Relaxed structures from a DFT study of interstitial Ni in Ga3AlP4 (P-43m)

They can include metastable forms and reference structures, such as a clean host or a free molecule. Learned potentials proposed many of the starting structures, and made any amorphous part.

A periodic cell (Al12Ga36NiP48, charge +1, atomic moments summing to 0.8 μB), relaxed in r2SCAN with forces of up to 0.19 eV/Å left:
97
Lattice="5.4595 10.9189 5.4595 5.4595 5.4595 -10.9189 -5.4595 10.9189 -5.4595" pbc="T T T"
P 1.307 17.739 -14.987
Ga 2.731 16.393 -13.55
P 1.349 15 -12.269
P 4.109 17.753 -12.253
Al 5.46 10.928 -10.909
Ga 2.736 13.651 -10.912
Al 0.004 16.39 -10.914
Al 5.467 16.375 -10.896
Ga 2.729 19.113 -10.901
Al 5.449 21.823 -10.922
P 4.076 9.572 -9.557
P 6.822 12.291 -9.554
P -1.374 15.02 -9.553
P 1.363 17.743 -9.551
P 6.802 23.189 -9.553
P 1.354 12.286 -9.547
P 4.087 15.015 -9.547
P 6.823 17.749 -9.547
P 4.091 20.474 -9.544
Ga 2.733 5.463 -8.192
Ga 2.722 10.93 -8.175
Ga 8.187 10.94 -8.18
Ga 5.454 13.648 -8.185
Ga 0.049 13.716 -8.202
Ga 2.739 16.392 -8.184
Ga 8.183 16.378 -8.187
Ga 5.463 19.114 -8.182
Ga 2.725 21.839 -8.186
Ga 5.45 24.563 -8.193
Ga 5.44 8.264 -8.15
P -1.353 12.268 -6.864
P 4.104 6.829 -6.829
P 1.364 9.542 -6.82
P 6.838 9.575 -6.804
P 4.095 12.283 -6.817
P 1.381 15.031 -6.799
P 6.818 15.014 -6.827
P 4.103 17.748 -6.818
P 9.55 17.745 -6.826
P 1.36 20.472 -6.826
P 6.829 20.484 -6.818
P 4.094 23.204 -6.822
Ga 2.739 8.191 -5.452
Al 0.052 10.935 -5.461
Ga 8.181 13.646 -5.464
Ga -2.698 13.73 -5.468
Al 5.459 16.375 -5.456
Al 10.888 16.372 -5.46
Ga 2.724 19.103 -5.466
Ga 8.185 19.106 -5.458
Al 5.454 21.838 -5.46
Ga 2.729 24.564 -5.461
Al 5.46 10.929 -5.443
Ga 2.744 13.649 -5.449
Al 0.005 16.395 -5.449
Ni -2.484 11.243 -5.141
P 1.369 6.819 -4.098
P -1.395 9.525 -4.089
P 4.096 9.556 -4.092
P 1.371 12.29 -4.086
P 6.824 12.293 -4.089
P -1.356 15.03 -4.075
P 4.098 15.015 -4.087
P 9.543 15.005 -4.096
P 6.824 17.744 -4.096
P 1.365 17.752 -4.086
P 4.097 20.46 -4.106
Ga 2.725 21.832 -2.783
Ga 2.735 5.468 -2.721
Ga 0.048 8.18 -2.699
Ga 5.458 8.187 -2.727
Ga 2.742 10.923 -2.725
Ga 0.001 13.643 -2.723
Ga 5.466 13.655 -2.722
Ga 2.726 16.373 -2.729
Ga -0.007 19.111 -2.73
Ga 5.458 19.103 -2.733
P 1.353 4.096 -1.367
P -1.366 6.826 -1.369
P 4.095 6.827 -1.357
P 1.376 9.57 -1.355
P 4.1 12.289 -1.365
P 1.361 15.011 -1.367
P 6.834 15.022 -1.361
P -1.36 17.749 -1.36
P 4.103 17.733 -1.372
P 1.381 20.49 -1.353
Ga 2.734 8.19 0.009
Al 5.453 10.913 -0.007
Ga 2.727 13.644 -0.001
Al 5.459 16.37 0.002
Ga 2.714 19.052 -0.009
P 4.093 9.561 1.369
P 6.808 12.29 1.353
P 4.092 15.013 1.365
Ga 5.45 13.642 2.728
Ga 2.728 16.376 2.725

A periodic cell (Al6Ga18NiP24, charge +2, atomic moments summing to 1.5 μB), relaxed in r2SCAN with forces of up to 0.17 eV/Å left:
49
Lattice="-5.4595 -5.4595 5.4595 -5.4595 5.4595 5.4595 -5.4595 0 -10.9189" pbc="T T T"
Ga -8.184 -0.025 -8.172
P -6.827 1.334 -6.808
P -9.569 4.044 -6.776
Al -5.427 0.012 -5.457
Ga -8.316 -2.757 -5.44
Al -10.936 -0.027 -5.435
Ga -8.18 2.687 -5.443
Al -10.93 5.431 -5.441
P -9.567 -4.138 -4.058
P -12.28 -1.392 -4.065
P -6.808 -1.352 -4.074
P -9.542 1.322 -4.089
P -4.076 1.339 -4.065
P -12.283 4.076 -4.071
Ga -10.887 2.726 -2.763
Ga -10.94 -2.768 -2.71
Ga -2.716 -0.025 -2.706
Ga -5.447 2.689 -2.714
Ga -5.442 -2.76 -2.583
Ga -8.255 -0.005 -2.644
P -12.253 1.35 -1.376
P -6.798 1.318 -1.357
P -9.554 -1.434 -1.339
P -4.063 -1.376 -1.317
P -9.537 4.059 -1.341
Ga -8.178 -2.765 0.042
Al -10.927 -0.127 0.035
Al -5.451 -0.025 0.038
Ga -8.113 2.719 0
Ni -11.25 2.394 0.351
P -12.299 -1.413 1.406
P -6.824 -1.39 1.382
P -4.09 1.336 1.395
P -9.514 1.351 1.362
P -6.807 4.073 1.401
Ga -5.457 2.691 2.748
Ga -5.475 -2.767 2.755
Ga -8.162 -0.101 2.821
Ga -13.635 -0.02 2.75
P -6.824 -4.12 4.122
P -9.573 -1.412 4.136
P -4.115 -1.372 4.097
P -12.283 1.323 4.139
P -6.833 1.344 4.113
Ga -8.188 -2.77 5.491
Al -10.905 -0.03 5.502
Ga -8.172 2.697 5.499
P -9.546 1.35 6.861
Ga -8.259 -0.097 8.193

A periodic cell (Al12Ga36NiP48), relaxed in r2SCAN:
97
Lattice="5.4595 10.9189 5.4595 5.4595 5.4595 -10.9189 -5.4595 10.9189 -5.4595" pbc="T T T"
Ga 2.726 10.921 -13.646
Ga 0.002 13.653 -13.643
P 1.368 15.02 -12.281
P 4.092 17.745 -12.277
P 4.094 23.201 -12.279
Al 5.457 10.918 -10.914
Ga 2.729 13.647 -10.919
Al -0.002 16.376 -10.916
Ga 2.721 19.109 -10.916
Al 5.457 21.84 -10.908
P 4.093 9.545 -9.564
P 1.353 12.285 -9.566
P -1.367 15.013 -9.554
P 4.091 15.016 -9.553
P 1.356 17.748 -9.554
P 6.819 17.742 -9.556
P 4.087 20.476 -9.552
P 6.819 23.208 -9.551
P 6.811 12.291 -9.547
Ga -0.001 8.194 -8.184
Ga 5.458 8.186 -8.191
Ga -2.732 10.92 -8.188
Ga 2.729 10.917 -8.215
Ga 8.183 10.922 -8.188
Ga -0.004 13.642 -8.19
Ga 5.47 13.672 -8.176
Ga 2.728 16.383 -8.192
Ga 8.19 16.383 -8.186
Ga 0.011 19.109 -8.161
Ga 5.454 19.106 -8.191
Ga 2.732 21.846 -8.186
P 4.099 6.815 -6.833
P 1.372 9.562 -6.819
P 6.825 9.551 -6.833
P -1.367 12.281 -6.827
P 4.094 12.272 -6.847
P 1.359 15.018 -6.835
P 6.831 15.024 -6.81
P 4.093 17.744 -6.821
P 1.367 20.487 -6.816
P 6.82 20.471 -6.828
P 4.098 23.206 -6.821
Ga 2.732 8.163 -5.461
Al -5.458 10.915 -5.459
Al -0.012 10.918 -5.455
Al 5.492 10.913 -5.455
Ga -2.727 13.646 -5.457
Ga 8.196 13.649 -5.452
Al -0.001 16.371 -5.455
Al 5.46 16.386 -5.451
Ga 2.728 19.109 -5.457
Ga 8.186 19.103 -5.462
Al 5.455 21.833 -5.463
Ga 2.723 13.703 -5.445
Ni 3.085 11.316 -5.026
P 1.353 6.817 -4.096
P 4.099 9.523 -4.104
P -1.373 9.55 -4.096
P -4.097 12.284 -4.099
P 1.3 12.304 -4.083
P 6.832 12.289 -4.094
P -1.368 15.018 -4.09
P 4.098 15.033 -4.082
P 9.556 15.017 -4.093
P 1.36 17.744 -4.097
P 6.821 17.749 -4.092
P 4.091 20.474 -4.094
Ga 0.002 2.733 -2.722
Ga 2.729 5.459 -2.73
Ga -0.006 8.186 -2.735
Ga -2.728 10.922 -2.731
Ga 2.726 10.933 -2.664
Ga 5.455 13.641 -2.734
Ga -0.009 13.681 -2.69
Ga 2.731 16.391 -2.722
Ga 8.186 16.375 -2.73
Ga -0.006 19.105 -2.73
P 1.368 4.101 -1.359
P -1.364 6.823 -1.363
P 4.092 6.82 -1.357
P 1.358 9.547 -1.366
P 6.819 15.011 -1.369
P 4.098 17.747 -1.359
P 1.361 20.471 -1.369
P 4.104 12.295 -1.338
P 1.375 15.028 -1.348
Ga 2.725 8.187 0.003
Al -0.001 10.916 -0.002
Al 5.461 10.921 0.016
Ga 8.186 13.648 0
Ga 2.733 13.652 0.016
Al 5.456 16.37 0
Ga 2.725 19.106 0.001
P 4.088 9.556 1.366
P 6.823 12.289 1.37
P 4.094 15.018 1.374
P 4.098 12.284 4.097

A periodic cell (Al6Ga18NiP24), relaxed in r2SCAN:
49
Lattice="-5.4595 -5.4595 5.4595 -5.4595 5.4595 5.4595 -5.4595 0 -10.9189" pbc="T T T"
Ga -8.185 -0.004 -8.19
P -6.821 1.362 -6.826
Ga -8.186 -2.722 -5.461
Al -10.911 -0.002 -5.463
Al -5.458 -0.003 -5.46
Ga -8.186 2.718 -5.462
P -9.564 -4.089 -4.088
P -6.818 -1.367 -4.093
P -9.552 1.363 -4.094
Ga -10.927 -2.714 -2.712
Ga -8.189 -0.005 -2.733
Ga -2.724 -0.001 -2.731
Ga -10.908 2.744 -2.748
Ga -5.444 2.709 -2.713
P -6.818 -4.089 -1.37
P -9.551 -1.361 -1.359
P -4.089 -1.363 -1.366
P -12.272 1.367 -1.378
P -6.829 1.358 -1.361
P -9.553 4.092 -1.365
Ga -8.186 -2.73 -0.004
Al -16.369 0.001 -0.007
Ni -13.639 -0.011 0.002
Al -10.922 0.001 0.002
Al -5.457 -0.004 -0.002
Ga -8.19 2.729 -0.001
P -9.548 -4.099 1.359
P -12.271 -1.374 1.374
P -6.825 -1.362 1.362
P -1.362 -1.36 1.358
P -9.555 1.366 1.362
P -4.085 1.36 1.357
P -6.822 4.099 1.356
Ga -5.464 -2.727 2.727
Ga -13.644 0.001 2.74
Ga -8.19 0.002 2.725
Ga -10.911 2.733 2.728
Ga -5.472 2.71 2.71
P -6.819 -4.096 4.092
P -9.548 -1.362 4.095
P -4.095 -1.369 4.087
P -6.824 1.359 4.097
P -4.101 4.087 4.079
Ga -8.182 -2.73 5.456
Al -10.915 0.003 5.456
Ga -8.186 2.73 5.459
P -6.818 -1.367 6.819
P -9.557 1.373 6.823
Ga -8.19 0.001 8.169

A periodic cell (Al6Ga18NiP24, charge -1, atomic moments summing to 0.4 μB), relaxed in r2SCAN:
49
Lattice="-5.4595 -5.4595 5.4595 -5.4595 5.4595 5.4595 -5.4595 0 -10.9189" pbc="T T T"
Ga -8.189 0.046 -8.171
P -6.824 1.393 -6.799
Al -10.91 -5.414 -5.457
Al -5.456 0.027 -5.451
Ga -8.183 2.802 -5.464
Ga -8.229 -2.641 -5.437
P -9.541 -4.072 -4.087
P -12.275 -1.347 -4.085
P -6.806 -1.337 -4.084
P -9.506 1.395 -4.09
Ni -11.255 0.416 -3.022
Ga -10.92 -2.714 -2.723
Ga -5.448 -2.711 -2.723
Ga -8.153 0.038 -2.727
Ga -2.723 0.038 -2.72
Ga -10.935 2.822 -2.735
P -6.816 -4.061 -1.359
P -9.56 -1.315 -1.38
P -4.092 -1.337 -1.357
P -9.541 4.136 -1.358
P -12.306 1.42 -1.295
P -6.806 1.404 -1.342
Ga -8.197 -2.706 -0.006
Al -10.917 0.042 -0.005
Al -5.452 0.031 0.014
Ga -8.185 2.758 0.006
P -9.548 -4.066 1.374
P -12.26 -1.328 1.372
P -6.831 -1.336 1.361
P -1.378 -1.294 1.358
P -9.545 1.397 1.369
P -4.099 1.4 1.376
P -6.82 4.131 1.362
Ga -10.911 -2.707 2.737
Ga -5.474 -2.685 2.733
Ga -13.632 0.028 2.728
Ga -8.182 0.043 2.733
Ga -5.466 2.766 2.728
P -6.825 -4.053 4.102
P -9.555 -1.326 4.093
P -4.114 -1.306 4.092
P -6.829 1.413 4.096
Ga -8.209 -2.697 5.457
Al -10.917 0.043 5.462
Al -5.458 0.056 5.454
Ga -8.188 2.762 5.473
P -9.571 1.415 6.827
Ga -8.228 0.05 8.195
P -9.563 -1.327 9.556

A periodic cell (Al12Ga36NiP48, charge +1, atomic moments summing to 0.8 μB), relaxed in r2SCAN with forces of up to 0.10 eV/Å left:
97
Lattice="5.4595 10.9189 5.4595 5.4595 5.4595 -10.9189 -5.4595 10.9189 -5.4595" pbc="T T T"
P 1.304 17.726 -14.99
Ga 2.719 16.389 -13.535
P 1.345 14.986 -12.266
P 4.108 17.756 -12.251
P 4.095 23.207 -12.279
Ga 2.725 8.188 -10.915
Al 5.454 10.929 -10.915
Ga 2.731 13.642 -10.905
Al 0.002 16.382 -10.913
Al 5.466 16.377 -10.897
Ga 2.728 19.112 -10.896
Al 5.448 21.825 -10.921
P 4.083 9.57 -9.557
P 6.819 12.287 -9.556
P 4.092 15.009 -9.55
P 6.808 23.186 -9.552
P 1.35 12.282 -9.539
P -1.376 15.021 -9.55
P 1.36 17.742 -9.549
P 6.826 17.749 -9.548
P 4.09 20.476 -9.544
Ga 2.727 5.464 -8.189
Ga 5.443 8.256 -8.155
Ga 2.724 10.925 -8.178
Ga 8.185 10.939 -8.18
Ga 5.459 13.648 -8.184
Ga 0.041 13.713 -8.198
Ga 2.737 16.383 -8.19
Ga 8.185 16.376 -8.187
Ga 0 19.108 -8.184
Ga 5.459 19.109 -8.184
Ga 2.727 21.841 -8.184
Ga 5.447 24.557 -8.198
P -1.358 12.261 -6.869
P 4.108 6.822 -6.83
P 1.367 9.534 -6.825
P 6.837 9.57 -6.808
P 4.098 12.281 -6.821
P 1.379 15.028 -6.801
P 6.823 15.013 -6.823
P 4.098 17.74 -6.824
P 9.547 17.744 -6.824
P 1.364 20.474 -6.824
P 6.826 20.477 -6.821
P 4.094 23.202 -6.818
Ga 2.74 8.184 -5.458
Al 0.067 10.94 -5.472
Ga 2.747 13.647 -5.453
Ga 8.181 13.643 -5.457
Ga -2.703 13.74 -5.47
Al 0.005 16.396 -5.45
Al 5.461 16.375 -5.458
Al 10.886 16.361 -5.465
Ga 2.729 19.101 -5.468
Al 5.456 21.835 -5.46
Al 5.457 10.923 -5.445
Ni -2.385 11.322 -5.059
P 1.363 6.826 -4.099
P -1.403 9.526 -4.101
P 4.094 9.549 -4.093
P 1.38 12.291 -4.083
P 6.82 12.285 -4.089
P -1.354 15.034 -4.075
P 4.098 15.016 -4.091
P 9.539 15.007 -4.091
P 6.821 17.745 -4.096
P 1.368 17.75 -4.09
P 4.095 20.461 -4.109
Ga 2.718 21.823 -2.777
Ga 2.729 5.469 -2.727
Ga 0.039 8.189 -2.705
Ga 2.744 10.918 -2.724
Ga 0.002 13.643 -2.724
Ga 5.461 13.651 -2.725
Ga 2.727 16.371 -2.731
Ga -0.007 19.106 -2.732
Ga 5.451 19.101 -2.733
P 1.349 4.096 -1.372
P -1.368 6.833 -1.37
P 4.093 6.824 -1.36
P 1.372 9.567 -1.356
P 4.097 12.287 -1.362
P 1.362 15.013 -1.364
P 6.827 15.02 -1.363
P 4.1 17.729 -1.37
P 1.368 20.477 -1.363
Ga 2.731 8.187 0.006
Al 5.452 10.911 -0.005
Ga 2.729 13.647 0.001
Ga 8.188 13.649 -0.003
Al 5.458 16.37 0.004
Ga 2.707 19.056 -0.017
P 6.813 12.287 1.349
P 4.09 9.555 1.366
P 4.093 15.013 1.368
Ga 5.451 13.634 2.726
Ga 2.729 16.375 2.73

A periodic cell (Al12Ga36NiP48, charge +1, atomic moments summing to 0.8 μB), relaxed in r2SCAN with forces of up to 0.15 eV/Å left:
97
Lattice="5.4595 10.9189 5.4595 5.4595 5.4595 -10.9189 -5.4595 10.9189 -5.4595" pbc="T T T"
Ga 2.735 10.905 -13.63
Ga -0.003 13.65 -13.644
Ga 2.726 16.386 -13.623
P 4.094 12.276 -12.279
P 1.359 15.009 -12.282
P 4.093 17.744 -12.271
P 4.075 23.188 -12.28
Al 5.467 5.497 -10.905
Ga 2.732 8.189 -10.916
Al 5.457 10.913 -10.915
Al 0.024 10.961 -10.916
Ga 2.733 13.647 -10.923
Al -0.001 16.371 -10.916
Al 5.46 16.376 -10.913
Ga 2.725 19.107 -10.915
Al 5.445 21.819 -10.931
P 4.093 9.549 -9.554
P 6.817 12.28 -9.556
P -1.371 15.013 -9.553
P 4.093 15.009 -9.559
P 1.359 17.74 -9.556
P 1.372 12.292 -9.539
P 4.089 20.471 -9.548
P 6.802 23.163 -9.532
Ga 2.749 5.448 -8.186
Ga 0.117 8.22 -8.223
Ga 5.455 8.187 -8.183
Ga 2.753 10.927 -8.187
Ga 8.176 10.911 -8.189
Ga -2.705 11.026 -8.197
Ga 5.46 13.649 -8.19
Ga 0.008 13.666 -8.188
Ga 2.729 16.372 -8.2
Ga 8.185 16.382 -8.184
Ga 5.459 19.107 -8.19
Ga 2.73 21.84 -8.19
P 4.099 6.816 -6.822
P 6.819 9.549 -6.823
P 1.397 9.566 -6.813
P -1.347 12.308 -6.804
P 4.105 12.286 -6.82
P 1.368 15.018 -6.825
P 6.826 15.013 -6.825
P 4.097 17.73 -6.839
P 1.356 20.475 -6.838
P 6.811 20.469 -6.806
P 4.09 23.205 -6.817
Ga 2.729 2.738 -5.463
Ga 2.749 8.182 -5.451
Al -0.004 10.902 -5.458
Al 5.464 10.917 -5.456
Ga 2.723 13.636 -5.464
Ga 8.186 13.648 -5.457
Ga -2.735 13.664 -5.451
Al -0.011 16.369 -5.468
Al 5.444 16.361 -5.467
Ga 2.71 19.082 -5.508
Al 0.022 5.468 -5.444
Ga -2.762 8.201 -5.327
P 1.367 6.833 -4.091
P -1.358 9.565 -4.057
P 4.097 9.556 -4.093
P -4.085 12.29 -4.087
P 1.355 12.276 -4.101
P 6.824 12.287 -4.092
P -1.369 15.016 -4.092
P 4.091 14.997 -4.1
P 9.572 15.012 -4.109
P 1.354 17.738 -4.103
P 6.834 17.709 -4.106
P 4.094 20.45 -4.145
Ga 2.7 16.329 -2.751
Ga -0.007 2.739 -2.726
Ga 2.728 5.456 -2.727
Ga 0.007 8.183 -2.708
Ga 5.453 8.181 -2.733
Ga 2.726 10.916 -2.731
Ga -0.011 13.635 -2.734
Ga 5.458 13.642 -2.725
Ga -0.049 19.081 -2.744
Ni 3.182 19.569 -2.26
P 1.36 4.095 -1.367
P 4.09 6.82 -1.367
P 1.366 9.556 -1.359
P 4.094 12.281 -1.364
P 1.351 14.994 -1.365
P 6.819 15.021 -1.368
P 4.059 17.713 -1.375
P 1.321 20.437 -1.359
Ga 2.723 8.181 -0.001
Al 5.448 10.9 -0.006
Ga 2.732 13.642 0.001
P 4.078 9.555 1.362
P 1.366 12.287 1.366
P 6.806 12.285 1.351
P 4.092 15.021 1.357
P 4.097 12.287 4.095

A periodic cell (Al6Ga18NiP24, charge +2, net moment 2 μB), relaxed in HSE06 with forces of up to 0.17 eV/Å left:
49
Lattice="-5.4595 -5.4595 5.4595 -5.4595 5.4595 5.4595 -5.4595 0 -10.9189" pbc="T T T"
P -6.803 1.341 -6.846
Ga -8.158 -2.621 -5.496
Al -5.444 0.006 -5.461
Ga -8.179 2.646 -5.478
P -9.569 -4.071 -4.092
P -6.792 -1.352 -4.092
P -9.543 1.336 -4.103
Ga -10.845 2.774 -2.8
Ga -10.966 -2.673 -2.69
Ga -8.158 0.004 -2.737
Ga -2.728 0.006 -2.743
P -6.795 -4.066 -1.368
P -9.518 -1.367 -1.384
P -14.984 -1.339 -1.357
P -4.086 -1.345 -1.379
P -12.259 1.374 -1.389
P -6.814 1.382 -1.381
P -9.548 4.088 -1.354
Ga -8.161 -2.716 -0.002
Al -10.815 0.014 -0.006
Al -5.443 0.017 -0.018
Al -0.079 -0.004 -0.028
Ni -13.648 0.107 0.047
Ga -8.155 2.736 -0.001
P -9.533 -4.09 1.331
P -12.266 -1.356 1.335
P -6.801 -1.344 1.342
P -4.07 1.381 1.345
P -1.378 -1.372 1.366
P -9.516 1.386 1.366
P -6.807 4.127 1.355
Ga -5.463 -2.72 2.704
Ga -8.156 0.007 2.709
Ga -2.735 0.008 2.711
Ga -10.888 2.739 2.721
Ga -5.501 2.689 2.662
Ga -10.832 -2.775 2.763
Ga -13.601 -0.017 2.812
P -6.827 -4.076 4.066
P -4.104 -1.35 4.062
P -9.538 -1.33 4.077
P -6.812 1.38 4.094
Ga -8.189 -2.721 5.426
Al -10.905 0.011 5.443
Al -5.451 0.008 5.431
Ga -8.19 2.744 5.429
P -6.808 -1.365 6.782
P -9.558 1.394 6.795
Ga -8.195 0.005 8.076

A periodic cell (Al6Ga18NiP24, charge +1, net moment 1 μB), relaxed in HSE06 with forces of up to 0.18 eV/Å left:
49
Lattice="-5.4595 -5.4595 5.4595 -5.4595 5.4595 5.4595 -5.4595 0 -10.9189" pbc="T T T"
P -6.818 1.351 -6.823
Ga -8.174 -2.626 -5.483
Ga -8.186 2.696 -5.461
Al -5.454 0.017 -5.443
P -9.605 -4.069 -4.081
P -6.804 -1.352 -4.08
P -9.546 1.348 -4.092
P -12.283 4.089 -4.091
Ga -10.855 2.771 -2.763
Ga -10.952 -2.68 -2.675
Ga -8.166 0.015 -2.723
Ga -2.72 -0.002 -2.727
P -6.802 -4.078 -1.354
P -15.002 -1.354 -1.356
P -9.524 -1.359 -1.362
P -4.083 -1.357 -1.36
P -12.27 1.386 -1.401
P -6.807 1.372 -1.355
P -9.553 4.091 -1.324
Ga -8.169 -2.72 0.014
Al -10.854 0.003 0.01
Al -5.441 0.004 0.007
Al -0.028 0.003 -0.006
Ga -8.162 2.728 0.017
Ni -13.411 0.311 0.312
P -9.533 -4.091 1.361
P -12.256 -1.408 1.382
P -6.808 -1.355 1.366
P -9.537 1.374 1.377
P -4.087 1.376 1.365
P -6.813 4.105 1.367
Ga -5.457 -2.729 2.727
Ga -8.165 0.006 2.731
Ga -2.727 0.007 2.714
Ga -10.898 2.739 2.737
Ga -5.46 2.73 2.727
Ga -10.836 -2.757 2.789
Ga -13.616 -0.023 2.822
P -6.823 -4.088 4.085
P -9.527 -1.339 4.112
P -4.111 -1.335 4.078
P -6.819 1.375 4.099
Ga -8.178 -2.735 5.461
Al -10.912 0.005 5.467
Al -5.466 0.011 5.457
Ga -8.186 2.73 5.458
P -6.815 -1.363 6.816
P -9.557 1.375 6.817
Ga -8.195 0.005 8.148

A periodic cell (Al6Ga18NiP24), relaxed in HSE06 with forces of up to 0.17 eV/Å left:
49
Lattice="-5.4595 -5.4595 5.4595 -5.4595 5.4595 5.4595 -5.4595 0 -10.9189" pbc="T T T"
Ga -8.175 -0.001 -8.2
P -9.541 -1.358 -6.829
P -6.816 1.357 -6.824
Al -10.908 -5.44 -5.452
Al -10.904 -0.001 -5.458
Al -5.446 0.009 -5.456
Ga -8.174 2.707 -5.452
Ga -8.182 -2.695 -5.445
P -9.61 -4.062 -4.062
P -12.272 -1.363 -4.102
P -6.806 -1.351 -4.089
P -9.551 1.362 -4.087
P -12.27 4.096 -4.105
Ga -10.93 -2.687 -2.686
Ga -5.449 -2.723 -2.727
Ga -8.176 0.008 -2.726
Ga -2.722 0.001 -2.732
Ga -10.895 2.757 -2.733
P -6.807 -4.084 -1.354
P -4.086 -1.357 -1.36
P -14.987 -1.348 -1.35
P -9.534 -1.349 -1.35
P -12.26 1.361 -1.392
P -6.812 1.368 -1.356
P -9.539 4.097 -1.35
Ga -8.175 -2.723 0.008
Al -10.896 0.009 0.009
Al -5.448 0.004 0.007
Ga -8.173 2.732 0.01
Ni -13.422 0.317 0.314
P -9.543 -4.088 1.367
P -12.261 -1.389 1.366
P -6.81 -1.358 1.371
P -9.542 1.372 1.373
P -4.084 1.371 1.366
P -6.809 4.104 1.365
Ga -5.448 -2.727 2.733
Ga -8.171 0.011 2.732
Ga -5.447 2.739 2.736
Ga -10.888 -2.727 2.758
Ga -13.644 0.018 2.766
P -6.815 -4.095 4.087
P -9.532 -1.35 4.106
P -6.807 1.368 4.102
Ga -8.172 -2.734 5.46
Al -10.908 0.007 5.462
Ga -8.178 2.732 5.458
P -9.55 1.374 6.82
Ga -8.175 0.009 8.164

A periodic cell (Al6Ga18NiP24, charge -1, net moment 1 μB), relaxed in HSE06:
49
Lattice="-5.4595 -5.4595 5.4595 -5.4595 5.4595 5.4595 -5.4595 0 -10.9189" pbc="T T T"
Ga -8.174 -0.008 -8.196
P -6.815 1.359 -6.833
Ga -8.185 -2.702 -5.463
Al -10.913 -0.001 -5.456
Al -5.459 -0.002 -5.467
Ga -8.184 2.72 -5.464
P -9.556 -4.073 -4.09
P -6.815 -1.354 -4.088
P -9.554 1.361 -4.093
P -4.082 1.352 -4.096
Ga -10.924 -2.696 -2.713
Ga -8.198 -0.008 -2.729
Ga -2.712 -0.001 -2.731
Ga -5.449 2.689 -2.711
Ga -10.91 2.759 -2.749
P -6.814 -4.086 -1.367
P -4.086 -1.368 -1.367
P -6.832 1.349 -1.353
P -12.277 1.381 -1.377
P -9.549 4.105 -1.37
P -9.559 -1.353 -1.346
Ga -8.188 -2.735 -0.001
Al -16.346 0.004 -0.004
Ni -13.639 -0.007 0.005
Al -10.944 0.002 0
Al -5.456 -0.004 -0.002
Ga -8.193 2.724 -0.003
P -12.27 -1.382 1.375
P -6.826 -1.367 1.36
P -4.084 1.35 1.351
P -9.565 1.365 1.36
P -6.816 4.08 1.355
Ga -5.466 -2.728 2.728
Ga -13.641 0.004 2.728
Ga -8.2 0.002 2.724
Ga -10.909 2.731 2.729
Ga -5.465 2.69 2.71
P -6.812 -4.095 4.097
P -9.553 -1.378 4.097
P -4.099 -1.353 4.084
P -6.832 1.351 4.095
P -4.1 4.081 4.081
Ga -8.182 -2.736 5.458
Al -10.916 0.002 5.456
Ga -8.186 2.724 5.456
P -6.825 -1.355 6.824
P -9.563 1.376 6.823
P -6.814 4.106 6.802
Ga -8.192 0.004 8.181

A periodic cell (Al6Ga18NiP24, charge -2), relaxed in HSE06:
49
Lattice="-5.4595 -5.4595 5.4595 -5.4595 5.4595 5.4595 -5.4595 0 -10.9189" pbc="T T T"
Ga -8.166 -0.01 -8.194
P -6.81 1.363 -6.837
Ga -8.184 -2.688 -5.465
Al -5.459 0.002 -5.474
Ga -8.185 2.729 -5.466
Al -10.913 0.001 -5.447
P -9.553 -4.058 -4.092
P -12.289 -1.342 -4.087
P -6.814 -1.34 -4.086
P -4.076 1.344 -4.089
P -9.555 1.362 -4.091
Ga -10.906 2.781 -2.755
Ga -10.923 -2.674 -2.712
Ga -8.207 -0.009 -2.727
Ga -2.701 -0.004 -2.729
Ga -5.45 2.671 -2.707
P -4.082 -1.378 -1.368
P -12.275 1.397 -1.381
P -9.546 4.12 -1.376
P -9.565 -1.345 -1.333
P -6.831 1.34 -1.346
Ga -8.19 -2.744 0.001
Al -16.324 0.006 -0.003
Ni -13.636 -0.003 0
Al -10.963 0.006 -0.002
Al -5.455 -0.01 -0.004
Ga -8.198 2.716 -0.007
P -1.349 -1.343 1.333
P -4.086 1.34 1.347
P -6.815 4.059 1.349
P -12.27 -1.387 1.375
P -6.828 -1.375 1.36
P -9.572 1.365 1.362
Ga -5.468 -2.73 2.728
Ga -13.638 0.009 2.712
Ga -8.209 -0.001 2.724
Ga -10.911 2.73 2.731
Ga -5.466 2.671 2.705
P -6.807 -4.094 4.101
P -9.556 -1.397 4.1
P -4.104 -1.342 4.083
P -6.839 1.342 4.092
P -12.271 1.371 4.095
P -4.102 4.074 4.078
Ga -8.181 -2.743 5.464
Al -10.916 -0.004 5.457
Ga -8.183 2.716 5.456
P -9.568 1.376 6.821
Ga -8.195 0.011 8.195

A periodic cell (Al6Ga18NiP24, charge +3, net moment 3 μB), relaxed in HSE06 with forces of up to 0.17 eV/Å left:
49
Lattice="-5.4595 -5.4595 5.4595 -5.4595 5.4595 5.4595 -5.4595 0 -10.9189" pbc="T T T"
P -6.786 1.354 -6.861
Ga -8.162 -2.623 -5.491
Al -5.442 0.014 -5.456
Ga -8.169 2.634 -5.483
P -9.554 -4.095 -4.104
P -6.793 -1.344 -4.095
P -9.547 1.354 -4.094
Ga -10.851 2.8 -2.801
Ga -10.947 -2.649 -2.7
Ga -8.149 0.01 -2.738
Ga -2.729 -0.003 -2.743
Ga -5.351 2.675 -2.664
P -6.789 -4.068 -1.373
P -9.501 -1.361 -1.389
P -4.09 -1.344 -1.379
P -12.275 1.364 -1.371
P -6.812 1.385 -1.373
P -9.557 4.087 -1.342
Ga -8.157 -2.718 -0.009
Ni -13.643 -0.007 0.008
Al -10.794 0.015 -0.025
Al -5.449 0.002 -0.012
Al -0.094 0.003 0.001
Ga -8.165 2.733 -0.01
P -9.526 -4.074 1.336
P -4.077 1.381 1.342
P -6.817 4.132 1.338
P -6.804 -1.351 1.353
P -1.395 -1.372 1.367
P -12.252 -1.346 1.356
P -9.518 1.388 1.367
Ga -5.53 2.681 2.63
Ga -5.461 -2.72 2.712
Ga -8.156 0 2.712
Ga -2.739 0.014 2.712
Ga -10.888 2.738 2.72
Ga -13.651 0.014 2.831
P -6.83 -4.077 4.066
P -9.526 -1.33 4.087
P -4.102 -1.34 4.069
P -6.814 1.388 4.092
Ga -8.178 -2.725 5.444
Al -10.902 0.011 5.441
Al -5.447 0.017 5.432
Ga -8.194 2.74 5.431
P -6.797 -1.359 6.779
P -9.565 1.396 6.798
Ga -8.17 0.022 8.058
P -9.55 -1.348 9.536
